First-principles data

With r2SCAN, we obtain for NdRhCuGe2 (I-4m2) a formation energy from the elements of -0.7 eV/atom.
Calculations on monoclinic InAlF4 (C2/c) with r2SCAN+rVV10 yield a formation energy from the elements of -3.2 eV/atom.